Computed values

When As-site Ga (5-fold site) in LaRhCoAs2 (No. 129) (25% Ga) is calculated with r²SCAN, the lattice constant a is 4.282 Å, the lattice constant c is 9.564 Å, the mean distance from the doped site to its 5 nearest neighbours is 2.530 Å and the change in volume per atom is 1.218 %.
When Fe-site Co in FeNi6Ge (No. 123) (1 in 4) is calculated with r²SCAN, the lattice constant a is 3.529 Å, the lattice constant c is 7.037 Å, the mean distance from the doped site to its 12 nearest neighbours is 2.472 Å and the change in volume per atom is -0.216 %.
When Zn-site Hg (site 4 of 4) in MgZn2O3 (No. 6) (1 in 16) is calculated with r²SCAN, the lattice constant a is 5.587 Å, the lattice constant b is 3.251 Å, the lattice constant c is 7.929 Å, the mean distance from the doped site to its 4 nearest neighbours is 2.230 Å and the change in volume per atom is 1.711 %.
We ran HSE06+D3 on TiS2 (P63mc) and found that its lattice constant a is 3.389 Å, its lattice constant c is 11.87 Å, its density is 3.150 g/cm³, its mean distance to the nearest neighbour is 2.405 Å and its mean spacing of the layers is 5.937 Å. In experiments on TiS2 (CdI2 type, P-3m1), the density is 3.242 g/cm³ (single crystal, measured density).